Calculated properties

LiF [I4_1md] by r2SCAN+rVV10 => ρ_calc 1.69 g/cm3, formation energy with respect to competing phases 249 meV per atom, energy of cohesion 4.21 eV atom⁻¹ [experiment: LiF (Fm-3m): density = 2.6 g/cm³ (single crystal, 293 K), cohesive energy = 4.45 eV per atom (from formation heats)]